Computed values

Within PBEsol ΔSCF on r2SCAN+rVV10 geometries, a C atom (in a molecule with no bond to the surface; bonded to 3 H and C; one of 2 alike) of intact adsorbed Hf(MeCp)2Me(OMe) on amorphous SiO₂ surface with Si-CH₃ species at an areal density of 4.1 nm⁻² (at a coverage of 0.69/nm²) (remark: not checked against measurements; one small patch, and a learned potential made the glass) is found to have a core-level C 1s binding-energy shift (relative to C bonded to 3 H and C in gaseous Hf(MeCp)2Me(OMe)) of -0.95 eV.